Formula	Symmetry	System	Functional	Remark	Result
Al(C2H5)3F/RhAl(110) with mixed Al/Rh termination	-	-	RPBE//rev-vdW-DF2	the same calculation in rev-vdW-DF2 missed its lab check; a bond is so stretched that an adsorbate may be little more than its pieces	formation energy referenced to solid Al and gas-phase CH4, HF and H2 4.07 eV
NiAl	Pm-3m	C_Ni–C_Ni pair (both C atoms off-center), CsCl type structure, 108-site supercell, 1.39 Å apart, on lattice sites 2.86 Å apart, sharing 2 host neighbours, one C beside 1 Ni and 4 Al, one C beside 4 Al	DFT (r2SCAN)	-	distance of carbon from its nominal lattice position (greatest of 2 distinct values) 1.86 Å; shortest C-Ni interatomic distance 1.98 Å
clean GaN(0001) with a 2×2 Ga-adatom reconstruction	-	reaction GaCl3(g) → GaCl2* + Cl* (dissociative adsorption; GaCl2 goes to the Ga adatom and Cl to the Ga rest atom) at an adatom and the nearest rest atom (bare Ga and bare Ga), 1.05 nm² cell	r²SCAN+rVV10	-	Ga-Ga internuclear distance across the new bond in the optimized product structure 3.00 Å; d_Cl-Ga (new bond, final state) 2.32 Å
non-crystalline In–Ga–Zn oxide with [In]:[Ga]:[Zn] = 5:1:3	-	O atom (bonded to 3 In and 1 Zn; 2.53 Å from the defect) at an O vacancy holding two H (charge 0; as two H on metals; the missing O was bonded to 3 In and 1 Zn; nearest metals In at 2.0 Å, In at 2.5 Å, Zn at 2.5 Å, In at 2.7 Å and In at 2.8 Å)	LAK on r²SCAN geometries	such values missed their lab check; a learned potential made the glass; includes a lasting rearrangement of the glass	oxygen-17 quadrupolar coupling C_Q 2.71 MHz
conversion of Al(N(CH3)2)2 and TiBr4 into Al(N(CH3)2)2Br and TiBr3 (all adsorbed) on the aluminum-terminated (110) face of Al3Ti	-	-	rev-vdW-DF2	this method puts whole depositions too far uphill; the program warned about an electronic state	ΔrE for separately adsorbed species -0.06 eV
non-crystalline In–Ga–Zn oxide with [In]:[Ga]:[Zn] = 1:2:1	-	O atom (bonded to 2 In and 2 Ga; 2.95 Å from the defect) at interstitial H (charge -1; as H on metal; nearest metals Zn at 1.7 Å, Ga at 1.9 Å, Ga at 2.5 Å, Ga at 2.8 Å and Zn at 3.1 Å)	LAK on r²SCAN geometries	such values missed their lab check; a learned potential made the glass; usually not the lowest form at this charge; includes a lasting rearrangement of the glass	oxygen-17 quadrupolar coupling C_Q 2.90 MHz
Si(100)-(2×1), with one H on each dimer atom	-	Mo(C6H6)2 adsorbed, 1.18 nm² cell	transition-state theory on rev-vdW-DF2//r²SCAN+rVV10	not checked against measurements; a structure isn't fully relaxed	Arrhenius activation energy for molecular desorption (250 °C) 0.46 eV; log10 of the molecular desorption rate constant in s⁻¹ at 150 °C 10.8; log10 of the molecular desorption rate constant in s⁻¹ at 250 °C 11.9; log10 of the molecular desorption rate constant in s⁻¹ at 350 °C 12.6; log10 of the molecular desorption rate constant in s⁻¹ at 450 °C 13.1
a single Au adatom at a close-packed step of Mo(110)	-	-	r²SCAN+rVV10	this method missed its lab check on barriers; the slab's magnetism may be an artefact	diffusion barrier for hops on the terrace above the step 0.222 eV; migration barrier along the step bottom, by hopping 0.275 eV; step-down diffusion barrier via the hopping mechanism, relative to the upper-edge site 0.302 eV; ΔEES for the hopping mechanism, ETS(descent) − ETS(terrace) 0.121 eV
substitutional F at the O site in a-InGaZnO with In:Ga:Zn = 1:3:2	-	at an O site originally bonded to Ga at 1.85 Å, In at 2.06 Å, In at 2.12 Å, Zn at 2.47 Å	DFT (r2SCAN)	a learned potential made the glass; not checked against measurements; one site in one model	O vacancy filling energy relative to ½F2 (q = 0 empty, q = +1 filled, EF at the CBM, negative if exothermic) -4.06 eV; O vacancy filling energy relative to ½F2 (q = +2 empty, q = +1 filled, EF at the CBM, negative if exothermic) -4.58 eV
aqueous cleavage of the Ge-S bond of Ge(OH)3-SGeH3 (a cluster model of sulfur-passivated germanium) by acid hydrolysis with H3O⁺	-	3 further explicit waters, etchant at 1 mol/L, associative path	B3LYP-D4/C-PCM	this method missed its lab check; probably too high, as the hydronium must stay beside the bond	Gibbs free energy rise ΔG (25 °C, between the two barrier-defining points of ωB97M-V) 105.0 kJ mol⁻¹
Ga dangling bond with two As and one O back-bond near the Al2O3/cation-terminated In0.5Ga0.5As(001) interface	-	0.5 Å into the In0.5Ga0.5As from interface 2, the lower cation-terminated (001) face of In0.5Ga0.5As against Al2O3, total charge 0, reaction: Ga-H → bare Ga + H in a nearby bond	RPBE	one path at one site in one model; the bonds that change differ from those named; not checked against measurements	ΔE‡ (forward) 0.95 eV
gas-phase reaction Fe(cod)(CO)3 → Fe(cod)(CO)2 + CO	-	cod: 1,5-cyclooctadiene	r²SCAN-D4//PBE0-D3(BJ)	this method missed its lab check	bond dissociation enthalpy (BDE) at 298 K 166.2 kJ mol⁻¹